Simulation summary

At the GGA-PBEsol level, a sulfur atom occupying a tellurium lattice site (STe) in NiAs-type ScTe (5.56% S-doped, under +1% (0001) epitaxial strain) shows a lattice constant a of 4.083 Å, a lattice constant c of 6.784 Å, a mean distance from the doped site to its 6 nearest neighbours of 2.659 Å and a change in volume per atom of -1.115 %.